Calculated properties

compound  symmetry  method  formation energy from the elements [eV/atom]
IrPt2Zn  No. 123  r2SCAN  -0.19